Simulation summary

a free-standing (011) film of 8 cation layers cut from monoclinic (P21/c) ZrO2, with 1 × (3 O replaced by 2 N) on each face per 38 Å² cell by HSE06 on r2SCAN+rVV10 geometries (remark: not checked against measurements; the k-mesh can miss a band edge) → Eea relative to the bulk conduction-band edge (mean of both sides) 0.66 eV
freestanding (010)-oriented HfO2 thin film 2 cation layers thick, cut from the ferroelectric orthorhombic Pca2_1 phase, polar axis c, with 2 × (O replaced by 2 F) on each face per 26 Å² cell by HSE06 on r2SCAN+rVV10 geometries (remark: not checked against measurements; it may have no barrier to the lower form; only metastable; the k-mesh can miss a band edge) → Eea relative to the bulk conduction-band edge (mean of both sides) 4.76 eV
slab model of the tetragonal Hf0.5Zr0.5O2 (100) surface (P42/nmc, free-standing, 7 cation layers), indexed on a 3.6 × 3.6 × 5.2 Å cell, Hf and Zr in alternate planes, bare by r2SCAN+rVV10 (remark: not checked against measurements; it may have no barrier to the lower form; only metastable; the k-mesh can miss a band edge) → electron affinity χ (two-surface average) 2.59 eV